Q: What does TASK give for akimotoite (magnesium metasilicate) in R-3 ((11-20) biaxial strain, ε = -1.5%)?
A: The theoretical E_gap is 9.06 eV.
Experimentally, unstrained MgSiO3 (enstatite, Pbca) has a band gap of 8.8 eV (300 K, normal-incidence specular reflectance).